ordered Zr$_{0.5}$Ti$_{0.5}$Se$_2$ in #10, $\mathrm{Bi_{Se}}$ (next to 2 Ti and 1 Zr), biaxial ε$_∥$ = -1.5% on (100), 12.5% Bi / PBE+D3(BJ) / lattice parameter a: 6.187 angstrom / b-axis length: 3.559 angstrom / lattice parameter c: 6.171 angstrom / mean dopant-site bond length (CN = 3): 2.976 angstrom / per-atom volume change ΔV/V$_0$: 3.598 %
elemental silicon / Tersoff (force field) / Γ-point frequency of the computational cell's topmost phonon branch: 536.0 cm^-1